According to rev-vdW-DF2, WSeTe in P-3m1, No. 164 (ε_biax = +2% in the (0001) plane, all other strains zero) has a wavenumber of the lowest-lying optical phonon at the Brillouin zone centre (negative if imaginary) of 20.37 cm-1.

At the PBE level, CoWP in Pnma (at 12 GPa) shows a maximum first-shell bond length around tungsten of 3.052 angstrom and a (V − V_0)/V_0 of -3.929 %.

According to r²SCAN+rVV10, CoGe in Pm-3m, No. 221 has an electronic DOS in a window of about ±0.2 eV centered on the Fermi energy of 0.245 states/eV per atom, an average Fermi velocity of 7.830 10⁵ m/s, a spin polarization near the Fermi level of 31.59 % and a maximum atom-resolved spin moment of 0.975 μB.

According to HSE06, half-Heusler PtTiGe (ε_biax = +1.6% in the (001) plane, all other strains zero) has a calculated smallest direct gap of 2.515 eV.

According to PET-OMat-S (machine-learned potential), WNbTaSi6 in P2, No. 3 has a wavenumber of the lowest-lying optical phonon at the Brillouin zone centre (negative if imaginary) of 131.1 cm-1.

At the PBE level, Zr2LaCsO6 in Amm2, No. 38 (-3% [010] uniaxial strain) shows a unit-cell parameter a of 8.469 angstrom, a unit-cell parameter b of 5.763 angstrom, a lattice constant c of 6.044 angstrom, a D_calc of 6.196 g/cc, an average nearest-neighbor distance of 2.203 angstrom and a minimum first-shell distance around Cs of 2.881 angstrom.

According to LDA, CoInO3 in Pm-3m, No. 221 has an electronic DOS in a window of about ±0.2 eV centered on the Fermi energy of 0.744 states/eV per atom, a spin polarization near the Fermi level of -70.99 % and a maximum atom-resolved spin moment of 1.227 μB.

At the PBEsol level, MoB4 in Immm, No. 71 shows an incompressibility of 292 GPa.

According to r²SCAN, MoTaN2 in P-3m1, No. 164 has an electronic DOS in a window of about ±0.2 eV centered on the Fermi energy of 0.381 states/eV per atom.

At the PBE level, SnHfSr2O6 in P4/mmm, No. 123 shows an atomic volume of 14 Å3/atom.

At the PET-OMat-S (machine-learned potential) level, MoWO6 in Pmm2, No. 25 (remark: without LO-TO splitting) shows a top zone-centre optical mode of 918 cm-1.

According to LDA, AlScO3 in R32, No. 155 (remark: doubtful) has an effective mass of electrons of 1.79 mₑ.

According to PBE, FePtPdNi in Pmm2 has an atomic volume of 14 Å3/atom.

According to r²SCAN, NbW2MoSe8 in Imm2 (+0.75% biaxial strain in the (010) plane) (remark: doubtful) has an electronic DOS in a window of about ±0.4 eV centered on the Fermi energy of 0.262 states/eV per atom.

At the PBEsol level, GaIn3P2As2 in P-4m2, No. 115 shows an isotropic shear modulus μ (Hill approximation) of 31.97 GPa, an aggregate Young's modulus Y (VRH) of 82.07 GPa, an elastic constant C11 of 112.0 GPa, an elastic constant C12 of 28.55 GPa and an elastic constant C13 of 48.79 GPa.

According to PBE, PdCo in P-6m2, No. 187 has a D_calc of 10.27 g/cc, an average nearest-neighbor distance of 2.639 angstrom, a unit-cell parameter a of 2.689 angstrom, a lattice constant c of 4.268 angstrom and an average nearest-neighbor distance at the 12-coordinate Pd site of 2.664 angstrom.

At the PBE level, Li3NaC2O6 in C2/m, No. 12 (external pressure of 12 GPa) shows a harmonic average of the effective mass of holes over crystal directions of 1.958 mₑ.

According to PBEsol, Ta3SiC4 in P-43m has an atomic volume of 13 Å3/atom.

At the PW91 level, a freestanding sheet of MgGeI4 shows a calculated smallest direct gap of 2.594 eV.

According to LDA, BAlN2 in P-4m2 has an atomic volume of 8 Å3/atom.

At the r²SCAN level, Cd2Zn2SSeTe2 in Pmm2, No. 25 shows a unit-cell parameter a of 4.229 angstrom, a unit-cell parameter b of 8.623 angstrom, a lattice constant c of 6.090 angstrom, a D_calc of 5.397 g/cc and an average nearest-neighbor distance of 2.531 angstrom.

At the SevenNet-0 (machine-learned potential) level, B2NP in R3m, No. 160 (ε_biax = +2% in the (0001) plane) shows an atomic volume of 9 Å3/atom.

At the PW91 level, SrLi4Se2Br2 in P4/mmm, No. 123 (-1.5% [110] uniaxial strain) shows an effective mass of electrons of 0.61 mₑ.

According to rev-vdW-DF2, Si5C4Ge in I-4, No. 82 has an atomic volume of 12 Å3/atom.

According to PET-OMat-S+D3(BJ) (machine-learned potential), GaIn3S4 in P3m1, No. 156 (keeping the In3GaSe4 lattice) has an incompressibility of 7 GPa.

At the r²SCAN level, GaAlB2N4 in Amm2, No. 38 (+1% [001] uniaxial strain) shows a harmonic average of the effective mass of holes over crystal directions of 0.617 mₑ, an E(ε) − E(0) of 1.086 meV per atom and a σ (uniaxial, tension positive) of 4.397 GPa.

According to PBE, PbGe3O8 in Cmmm (remark: without LO-TO splitting) has a top zone-centre optical mode of 744 cm-1.

At the rev-vdW-DF2 level, TaBiPb2O6 in Pmm2, No. 25 shows an effective mass of electrons of 0.54 mₑ.

According to PBEsol, InSbTe3 in Cm, No. 8 (external pressure of 1 GPa) has a maximum first-shell bond length around indium of 2.852 angstrom and a (V − V_0)/V_0 of -5.478 %.

At the PBE level, KSbS2 in R-3m shows a wavenumber of the lowest-lying optical phonon at the Brillouin zone centre (negative if imaginary) of 40.29 cm-1, a one-third of the trace of the high-frequency dielectric tensor of 8.367 and a long-wavelength index of refraction (isotropic average) of 2.893.

At the PBEsol level, GaIn3P4 in P-43m, No. 215 shows an atomic volume of 24 Å3/atom.

At the PBE level, HfTiCN in R3m, No. 160 (+3% [0001] uniaxial strain, lateral dimensions fixed) shows an electronic DOS in a window of about ±0.2 eV centered on the Fermi energy of 0.323 states/eV per atom, an average Fermi velocity of 6.277 10⁵ m/s, an E(ε) − E(0) of 14.53 meV per atom and a σ (uniaxial, tension positive) of 13.71 GPa.